Calculated properties

We ran r2SCAN on the (110) face of Nb1 P1 [I41md] (4.7 Å thick film) (remark: doubtful) and found that its workfunction is 4.60 eV.
We ran PET-OMAD-S (machine-learned potential) on the (110) surface of chalcopyrite CuGaSe2 [I-42d] (5.9 Å film) and found that its surface formation energy is 0.35 J/m².
When O-site N (site 3 of 3) in O5 Ta2 [Cmmm] (1/20 substitution) is calculated with HSE06@PBE, the calculated HOMO-LUMO gap is 2.482 eV, the total spin moment m_s of the cell is 1 Bohr magnetons and the maximum site-projected spin moment is 0.248 Bohr magnetons.
We ran MACE-MPA-0 (machine-learned potential) on ordered PbS0.5Se0.5 [Pmm2] and found that its cell volume per atom is 29.0 Å^3/atom.
We ran HSE06@PBE on a freestanding sheet of S1 Se1 Sn1 [C2/m] (thickness of 2 layers) and found that its calculated minimum direct energy gap is 1.517 eV.
When a freestanding sheet of ordered Mo0.5W0.5S2 [Cm] (thickness of 3 layers) is calculated with LDA, the hole eff. mass (directional harmonic avg.) is 0.740 mₑ.
When the (001) face of ST12 Ge (film thickness: 7.1 Å, termination: H) is calculated with HSE06@PBE, the valence band maximum below the vacuum level is 5.51 eV.
When a sheet of AsPTe3 [C2/m] (3 layers) is calculated with r2SCAN, the calculated minimum direct energy gap is 0.672 eV.
We ran PBEsol on Ag5 Au1 Pt6 [I4/mmm] and found that its formation energy from the elements is -0.01 eV per atom.
We ran PBE on ordered Ga0.6Al0.4P0.2As0.8 [R3m] and found that its cell volume per atom is 23.1 Å^3/atom.
When Mg4ZnO5 [Immm] is calculated with PBEsol, the min. optical phonon freq. at Γ (imag. as negative) is 136.7 cm⁻¹.
We ran PBE on Sc-site Zr in S1 Sc1 [Immm] (biaxial ε_∥ = -0.75% on (110), 6.25% Zr) and found that its DOS within ~0.4 eV of E_F is 0.513 states/eV per atom.